First-principles data

With r2SCAN+rVV10, we obtain for the reaction O-WF5* + BH3 → O-WHF4* + BH2F (ligand swap with a co-reactant; following O-H* + WF6 → O-WF5* + HF; the grafted W is bonded to one O of the surface) on α-cristobalite SiO2(101) with single silanols (one OH per surface Si) at 4.9 per nm² (cell cross-section 1.63 nm² parallel to the surface) (remark: not checked against measurements; a higher saddle may lie on the way; a lower path may exist) an activation barrier (from the adsorbed state) of 0.85 eV, a transition-state energy (relative to the separated reactants) of -0.07 eV, a reverse barrier (from an intermediate) of 0.49 eV and an overall barrier (largest rise from any state to a later one, desorption included) of 1.14 eV.

Calculations on the aqueous conversion of [Ce(C2H3O2)3(H2O)4] (distorted tricapped trigonal prismatic, doublet, ligand bound by 5 carboxyl O) to [Ce(C2H3O2)3(H2O)5] (capped square antiprismatic, doublet, ligand bound by 4 carboxyl O) (balanced by liquid water; ligand, in any protonation state: acetate) with ωB97M-V/SMD//B3LYP-D4 with no outer waters (remark: not checked against measurements) yield a standard Gibbs energy change at 25 °C of 10.4 kJ/mol.

With harmonic transition-state theory on optB88-vdW//rev-vdW-DF2, we obtain for Ni(CH2CHCH2)2* → Ni(CH2CHCH2)(CH2CHCH)* + H* over Ni-terminated δ-Ni2Si(100) (axes b < a < c) in the presence of 4.8 I per nm² (1.05 nm² of surface per periodic cell) (remark: the same calculation in rev-vdW-DF2 missed its lab check on clean surfaces' barriers; close to its periodic image, so may depend on the cell's size; may be too fast, as any rise to the separated fragments isn't counted) a log10 of the forward rate constant in s⁻¹ (200 °C) of 2.2, a log10 of the forward rate constant in s⁻¹ (300 °C) of 3.9 and a log10 of the forward rate constant in s⁻¹ (400 °C) of 5.2.

With r2SCAN+rVV10, we obtain for HNMe2 adsorbed on AlN(0001), with OH on three in four of the top Al atoms and H2O on the rest (coverage 1.00 per nm², intact) (remark: the slab has an unscreened polarization field; the surface is metastable, as it has a lower form; at best metastable, as a reacted form is lower in r2SCAN+rVV10) a deformation energy of the surface of 0.18 eV, a deformation energy of the adsorbate of 0.01 eV, an interaction energy of the deformed adsorbate and surface of -0.83 eV and a nonlocal dispersion term of the adsorption energy of -0.21 eV.

Calculations on antipolar orthorhombic (Pbca) HfO2 with Ca on 6.25% of the cation sites and compensating vacancies on 3.12% of the O sites (clamped to the polar phase's (111) plane at -2% biaxial strain, in its own lowest orientation, one quasi-random Hf30Ca2O62 cell) with HSE06 on r2SCAN+rVV10 geometries (remark: not checked against measurements) yield a highest filled level relative to the polar Pca21 film's (aligned at the anions) of -0.11 eV and a lowest empty level relative to the polar Pca21 film's (aligned at the anions) of 0.33 eV.

With ωB97M-V/SMD//B3LYP-D4, we obtain for Si–N bond scission in aqueous SiF3-N(CH3)SiH3, a molecular model of SiCN, by H2O with the aid of H3PO4 (associative attack at 1 molar etchant, with 3 more water molecules included explicitly) (remark: this method missed its lab check; the change with temperature is unreliable; ωB97M-V's Si-N barriers are far below those from measured etch rates) a Gibbs energy barrier at 80 °C (largest rise from the reactants or any minimum reached first) of 48.2 kJ/mol, a log10 of the Eyring rate per bond in s⁻¹ (80 °C, 1 mol/L of etchant) of 5.7, a Gibbs energy barrier at 160 °C (largest rise from the reactants or any minimum reached first) of 62.9 kJ/mol and a log10 of the Eyring rate per bond in s⁻¹ (160 °C, 1 mol/L of etchant) of 5.4.

With DD-PBE0, we obtain for O at an interstitial site in amorphous Ga-Zn oxide (Ga:Zn = 1:2 at. ratio) (site that relaxes to a peroxide ion in charge state 0, with one O bonded to two Ga at 1.94 and 1.94 Å and the second O to two Zn at 2.05 and 2.06 Å) (remark: a learned potential made the glass; not checked against measurements, and a related check on crystals missed; one site in one model; a lower form exists; includes a lasting rearrangement of the glass) a transition level below conduction band (0/-2) of 2.05 eV and a transition level above valence band (0/-2) of 1.96 eV.

With r²SCAN, we obtain for a Zn atom (bonded to 4 O; 3.54 Å from the defect) at an O vacancy holding one H (charge -1; as H on metal; the missing O was bonded to 1 In, 1 Ga and 1 Zn; nearest metals Ga at 1.8 Å, Zn at 1.9 Å, Zn at 2.5 Å, In at 2.7 Å and Ga at 3.6 Å) in amorphous In-Ga-Zn oxide (In:Ga:Zn = 2:1:2) (remark: such values missed their lab check; a learned potential made the glass; it may ionize in a larger cell; metals trap two of the electrons, and in HSE06 such forms are almost never as stable as charge +1) a quadrupole coupling C_Q of ⁶⁷Zn of 25.5 MHz and a field-gradient asymmetry η of 0.59.

With DD-PBE0 on HSE06 geometries, we obtain for an aluminum–hydrogen defect pair (Al_Ge–H_i) in α-quartz GeO2 (space group No. 152) (+1 charge state, S = 1/2, symmetry close to C1) (remark: HSE06, which gave the structure, may spread the hole too far) a net spin on all the Al atoms of -0.01 electrons, a net spin on all the Ge atoms of -0.01 electrons, a net spin on all the H atoms of 0.00 electrons and a net spin on all the O atoms of 1.02 electrons.

Calculations on an aluminum–vacancy defect pair (Al_Hf–Vac_O) in monoclinic HfO2 (O site with 4 Hf ligands, mean bond length 2.20 Å, net spin moment 1 μB when the charge is 0 and 0 μB when it is -1, metastable geometry at charge 0) with HISS (remark: the host also self-traps holes; such values missed their lab check) yield a vertical emission energy if radiative (hole capture at charge -1) of 3.74 eV and a vertical photoionization energy (hole release from charge 0) of 5.87 eV.

Calculations on an O atom (bonded to 1 In, 1 Ga and 2 Zn; 3.79 Å from the defect) at interstitial H (charge -1; as a hydroxyl; nearest metals In at 2.4 Å, In at 2.6 Å, Zn at 2.6 Å, Zn at 2.8 Å and Ga at 2.9 Å) in a-InGaZnO4 model prepared by cooling at 270 K/ps with HSE06 on r2SCAN geometries (remark: such values missed their lab check; a learned potential made the glass; it may ionize in a larger cell; metals trap two of the electrons, and in HSE06 such forms are almost never as stable as charge +1; includes a lasting rearrangement of the glass) yield a quadrupole coupling C_Q of ¹⁷O of 3.61 MHz.

Calculations on splitting of Co(PF3)4* into Co(PF3)3* + PF3* on the mixed cobalt/silicon-terminated CoSi2(110) surface with RPBE//rev-vdW-DF2 yield an activation barrier from the adsorbed reactant of 0.93 eV.

Calculations on the reaction O-H* + O-Ti(OiPr)3* → (O)2Ti(OiPr)2* + iPrOH (later ligand exchange; following O-H* + Ti(OiPr)4 → O-Ti(OiPr)3* + iPrOH; the grafted Ti is bonded to two O and one OH of the surface) on amorphous Ta2O5 with 4.7 OH per nm² (1.27 nm² cell) with r2SCAN+rVV10 (remark: one patch of a glass that a learned potential made) yield a zero-point correction to the activation barrier (from the start of the path) of -0.10 eV.

Calculations on an O vacancy near the interface of HfO2/SiO2 on Si(001) (model 2) (3.7 Å into amorphous HfO2 from interface 3 (the second SiO2/HfO2 interface), site bonded to 3 Hf) with HISS (remark: one site in one model; shallow levels aren't counted; a lower structure may be missing) yield a stable charge with the Fermi level at the VBM of Si of 2 e and a stable charge with the Fermi level at the CBM of Si of 0.00 e.

With r2SCAN molecular dynamics, we obtain for the recoil ejection of NH3 from the surface of GaN(0001), with NH2 on three in four of the top Ga atoms and NH3 on the rest (kick along the outward normal to the group NH3 as a whole, which has 1 N-Ga bond to the surface and whose N lies 0.55 Å below the highest atom, 1.05 nm² cell at 0 K) (remark: not checked against measurements; may be off, as the trajectory didn't conserve energy well) an outward kinetic energy left to the NH3 once it has escaped (estimated after a recoil of 2.521 eV) of 0.04 eV.

With r²SCAN, we obtain for O-site N near the a-Al2O3/a-In3GaZn2O8 interface (6.9 Å into the amorphous In3GaZn2O8 from interface 1, at a site bonded to 1 Ga + 1 In + 2 Zn, Fermi level at the VBM of amorphous In3GaZn2O8, against N2 molecules and O2 molecules) (remark: one site in one model; not checked against measurements) a formation energy (charge 0) of 4.47 eV and a formation energy (charge -1) of 4.83 eV.

With HSE06, we obtain for an aluminum–vacancy defect pair (Al_La–Vac_O) in hexagonal La2O3 (charge +1, spin 1/2, on the O site with 6 La at a mean 2.73 Å, about Cs symmetry, nucleus: O with 1 Al at 1.80 Å and 3 La at 2.52 to 2.68 Å, 5.4 Å from the atom with the most spin, mean of 2 alike) a principal ¹⁷O hyperfine value (smallest in size) of -5.81 MHz, a principal ¹⁷O hyperfine value (middle in size) of -5.97 MHz, a principal ¹⁷O hyperfine value (largest in size) of -10.2 MHz and a core-polarization part of the isotropic ¹⁷O hyperfine coupling of 0.98 MHz.

With HSE06 ΔSCF, we obtain for an N atom (bonded to 4 Si at 1.78 to 1.96 Å; 2.1 Å from the defect's centre; 4.1 Å into the amorphous Si3N4 from the interface at the N face (000-1) of Al0.25Ga0.75N) at an N vacancy (charge +3; 4.0 Å into the amorphous Si3N4 from the interface at the N face (000-1) of Al0.25Ga0.75N) in a stack of Si3N4 on the polar faces of Al0.25Ga0.75N (remark: atoms' shifts narrowly missed their lab check; one small model of the interface) a core-level N 1s binding-energy shift (relative to the same atom without the defect) of 2.80 eV.

Calculations on interstitial gold in Ta3N5 (space group No. 63) with DD-RSH-CAM (remark: a lower state may be missing; spin-orbit coupling matters here, and is left out; less sure for a partly filled d or f shell; this method missed its lab check) yield a transition level above valence band (+3/+1) of 0.69 eV and a transition level below conduction band (+3/+1) of 1.62 eV.

With harmonic transition-state theory on r2SCAN+rVV10//rev-vdW-DF2, we obtain for H2* → 2 H* on the (112) facet of tetragonal MoSi2, Si-terminated and precovered with 8.1 Cl per nm² (1.24 nm² of surface per periodic cell) (remark: the same calculation in rev-vdW-DF2 missed its lab check on clean surfaces' barriers; the layer has a lower arrangement that the search missed; the surface itself rearranges; counts from the reactant's rearranged layer; may include a further rebuilding of the surface; DFT didn't follow the whole path) a log10 of the reaction probability per collision from the gas (300 °C, if the layer doesn't block it) of -7.4.

Calculations on Zr(CH3NCH2)(N(CH3)2) adsorbed on Al-terminated D023-ZrAl3(110) with rev-vdW-DF2 yield a longest C-N bond length within the adsorbate of 1.47 Å.

Calculations on the band of the wag of CH2 bonded to C and two Ru (mixed with the twist of CH2 bonded to C and two Ru; the higher in wavenumber of 2 such; one mode per cell) at the reacting site after the step Et* → CH2=CH2* + H* (earlier: Et is adsorbed alone) on clean Ru(0001) surface (cell covering 1.0 square nanometres) with r2SCAN+rVV10 (remark: such values missed their lab check in r2SCAN+rVV10; the product may have lower forms) yield a harmonic wavenumber of 1090 cm-1 and a harmonic wavenumber with D in place of H of 831 cm-1.

Calculations on the reaction HF(g) → F(surface) + 1/2 H2(g) on F-passivated Si(111) slab, one F per top Si atom, with 10.4 F per square nanometre adsorbed on it (simulation cell with a 1.15 nm² cross-section parallel to the surface) with RPBE//r2SCAN+rVV10 (remark: r2SCAN+rVV10 missed its lab check on metals; a rebuilt layer, which a real surface needn't reach) yield a mean reaction energy (from zero up to this coverage) of -0.88 eV.

Calculations on the added Zr atom (originally bonded to 6 F) carrying 3 NMe2 (the surface has 3 F fewer) on β-ZrF4(100) with one added ZrF4 unit (1.54 nm² cell) with r2SCAN+rVV10 yield a Bader charge of the Zr atom of 2.57 e, a total Bader charge of the ligands of -1.41 e, an outward displacement of the Zr atom of 0.63 Å, a length of the Zr atom's shortest bond to the surface of 2.21 Å and a number of the Zr atom's remaining bonds to the surface of 3.

Calculations on C2H5 adsorbed on the Mo(110) surface precovered with 5.3 × 10^14 I atoms/cm² (1.12 nm² of surface per periodic cell) with r2SCAN+rVV10//rev-vdW-DF2 (remark: the same calculation in rev-vdW-DF2 missed its lab check on clean surfaces) yield a formation energy (against CH4(g) and H2(g)) of 1.26 eV and a change in adsorption energy from the clean surface (positive if weaker) of 0.88 eV.

Calculations on an Al atom (bonded to 3 C, and to N of the surface) of intact adsorbed AlMe3 on NH-terminated TiN(111) (1 ML of NH on the sites of the next N layer) (coverage = 1.08/nm2) with r2SCAN ΔSCF on r2SCAN+rVV10 geometries (remark: not checked against measurements; an idealized termination; the hole is probably overscreened in this small cell) yield a core-level Al 2p3/2 binding-energy shift (relative to Al bonded to 3 C in gaseous AlMe3, after adding the adsorbate-free surface's work function) of -4.23 eV and a final-state (screening) part of the Al 2p3/2 shift (relative to Al bonded to 3 C in gaseous AlMe3, after adding the adsorbate-free surface's work function) of -2.06 eV.

With harmonic transition-state theory on RPBE//rev-vdW-DF2, we obtain for the reaction Si(CH3)(N(C(CH3)(NCH(CH3)2))(CH(CH3)2))* → SiN(C(CH3)(NCH(CH3)2))(CH(CH3)2)* + CH3* on Co(0001) a log10 of the forward rate constant in s⁻¹ (200 °C) of -8.3, a log10 of the forward rate constant in s⁻¹ (300 °C) of -4.7, a log10 of the forward rate constant in s⁻¹ (400 °C) of -2.2 and a log10 of the backward rate constant in s⁻¹ (300 °C, per site at unit coverages) of -5.7.

With r²SCAN, we obtain for an O atom (bonded to 4 Zn; 3.30 Å from the defect) at interstitial H (charge +1; as a hydroxyl; nearest metals Zn at 2.3 Å, Zn at 2.4 Å, Zn at 2.6 Å, Zn at 2.7 Å and Zn at 2.8 Å) in amorphous In-Zn oxide (In:Zn = 1:5) (remark: such values missed their lab check; a learned potential made the glass; includes a lasting rearrangement of the glass) a quadrupole coupling C_Q of ¹⁷O of -2.22 MHz and a field-gradient asymmetry η of 0.36.

Calculations on zb-AlN:Ca,Sn with Ca on 25% and Sn on 25% of cation sites (fully relaxed Al24Ca12Sn12N48 supercell, one special quasi-random structure) with r2SCAN+rVV10 yield an effective coordination number of N of 3.3 and a mean bond length of N of 1.983 Å.

Calculations on a lone Ge ad-atom directly on TiC(100), with no layer in between with transition-state theory on RPBE with r2SCAN+rVV10's prefactor (remark: the same calculation in r2SCAN+rVV10 missed its lab check on barriers) yield a rate per path of hopping in the easiest direction (25 °C) of 1.7e+10 s⁻¹ and a rate per path of hopping in the easiest direction (100 °C) of 4.1e+10 s⁻¹.

Calculations on carbon hopping between interstitial positions in CoTi (space group No. 221) (CH4 and H2 partial pressures of 1 bar each, dilute-solution approximation, compound formation neglected) with RPBE + harmonic transition-state theory on rescaled r2SCAN geometries and vibrations (remark: not checked against measurements; run without spin, though r2SCAN and PBEsol would make the crystal ferromagnetic; the whole cell distorts at a saddle, so it may depend much on the cell's size; reaching this path from the most stable site may cost more; beyond the dilute limit, so only a formal value) yield a log10 of the permeability in atoms/(m s) (100 °C) of 1.6, a log10 of the permeability in atoms/(m s) (400 °C) of 13.7 and a log10 of the permeability in atoms/(m s) (800 °C) of 19.6.

With r2SCAN + Landauer transport, we obtain for silver on the Al sublattice at the Σ5 (310)[001] symmetric tilt grain boundary in L1₂-ordered Al3Sc (solute coverage of 0.95 nm⁻²) (remark: this method missed its lab check on pure metals' clean boundaries; may not be converged) a specific resistance added to the clean boundary's of 0.070 fΩ m², a specific resistance of 1.86 fΩ m², a mean electron reflection probability of 51.8 % and a Landauer conductance per area of 0.2788 ×10¹⁵ S/m².